Simulation summary

HfZrSe4 (P-3m1), Br substituting for Se (site 1 of 4), 1 in 24
functional: MACE-MPA-0 (machine-learned potential)
remark: doubtful: it includes the strain energy of another functional's geometry
substitutional energy: -0.43 eV

Hf5Al2C3 (C2/m)
functional: DFT (r2SCAN)
electronic DOS in a window of about ±0.4 eV centered on the Fermi energy: 0.265 states/eV per atom

Pb₆S₃SeTe₂ (P2/m), (110) surface plane, 3.8 Å film
functional: PET-OMat-S (machine-learned potential)
γ_surf: 0.36 J/m^2

Al₂Ni (P3̄m1), neutral vacancy on the Al sublattice (V_Al), 27-atom cell
functional: DFT (LDA)
electronic DOS in a window of about ±0.4 eV centered on the Fermi energy: 0.465 states/eV per atom